DFT results

crystal	space group	system	theory	result
orthorhombic ZnGeN2	Pna21	+2.4% biaxial strain in the (010) plane	DFT-PBE	hole effective mass (harmonic mean over directions) 0.428 m₀; strain energy Es 13.47 meV/atom; average in-plane stress (σxx + σyy)/2 (tensile > 0) 7.634 GPa
Si2CGe	P3m1, trigonal	-2.4% uniaxial strain along [0001]	GFN1-xTB (tight binding)	atomic volume 16 A^3/atom
titanium tantalum niobium nitride TiTaNbN3	Imm2, orthorhombic	+2.4% biaxial strain in the (010) plane	DFT-PBEsol	density of states N(E) averaged over approximately EF ± 0.2 eV 0.427 states/eV per atom; strain energy Es 24.83 meV/atom; average in-plane stress (σxx + σyy)/2 (tensile > 0) 15.10 GPa
Cs2Zn3N2S	P6/mmm, hexagonal	-	HSE06@PBE	calculated electronic band gap 1.4 eV